First-principles data

Q: What does HSE06 on r²SCAN+rVV10 geometries give for tetragonal (P42/nmc) Hf0.5Zr0.5O2 doped with 12.5 at.% Ce (cation basis) (clamped to the polar phase's (111) plane at +2% biaxial strain, in its own lowest orientation, one quasi-random Hf14Zr14Ce4O64 cell) (remark: the same calculation in r2SCAN+rVV10 missed its lab check; the tetragonal cell is distorted, and is tetragonal only on average)?
A: The relative energy (polar Pca2_1 film = 0) is 12.4 meV per formula unit.

Task: estimate the HSE06 ΔSCF on r²SCAN+rVV10 geometries result for a C atom (bonded to 3 H and C; one of 2 alike) of intact adsorbed acetone on clean Ge(100)-p(2×2) with buckled dimers (coverage 0.78 per nm²) (remark: not checked against measurements).
Answer: ΔEB(C 1s) versus C bonded to 3 H and C in acetone vapour -2.10 eV

Task: estimate the r2SCAN result for a Zn atom (bonded to 4 O and 1 H; to 4 O without the defect; 1.88 Å from the defect) at an O vacancy with one H 2.8 Å away (charge -1; as H on metal; the missing O was bonded to 1 Ga and 2 Zn; the metals nearest to the vacant site are Zn at 1.5 Å, Ga at 1.6 Å, Zn at 1.9 Å, Zn at 3.2 Å and Zn at 3.5 Å) in amorphous gallium zinc oxide with an atomic Ga:Zn ratio of 1:5 (remark: not checked against measurements; a learned potential made the glass; metals trap two of the electrons, and in HSE06 such forms are almost never as stable as charge +1; without the cell's charged background, about 0.2 eV higher per unit of positive charge; with the core hole its sign may differ).
Answer: initial-state contribution to the Zn 1s binding energy shift from the average over Zn atoms in the defect-free film 0.04 eV and Zn 1s binding energy shift in the initial-state approximation, relative to the same atom without the defect 0.13 eV

Q: What does PBEsol give for monoclinic (P21/c) Hf0.5Zr0.5O2 with Tb on 6.25% of the cation sites and compensating vacancies on 1.56% of the O sites (stress-free, one quasi-random Hf15Zr15Tb2O63 cell) (remark: not checked against measurements)?
A: The E − E_Pca2_1 is -44.7 meV per formula unit.